We ran PET-MAD-S 1.6 (machine-learned potential) on tetragonal HgCuAgSiS4 (I-4, tetragonal) and found that its frequency of the lowest Γ-point optical mode (negative values denote imaginary frequencies) is 31.39 cm-1.

We ran DFT-PBEsol on monoclinic RuLa3Te (C2/m, monoclinic) and found that its frequency of the lowest Γ-point optical mode (negative values denote imaginary frequencies) is 43.27 cm-1.

We ran DFT-PBEsol on IrAlO4 (Cmmm) and found that its frequency of the lowest Γ-point optical mode (negative values denote imaginary frequencies) is 165.5 cm-1.

When orthorhombic Pd2MoSi3 (Pmc21, orthorhombic) is calculated with DFT-PBEsol, the frequency of the lowest Γ-point optical mode (negative values denote imaginary frequencies) is 102.7 cm-1.